Computed values

r²SCAN run on MgFePt6(001) slab (#123) finished: surface energy = 2.00 J/m²
r²SCAN run on TiTa5C3(001) slab (#12) finished: surface energy = 2.92 J/m²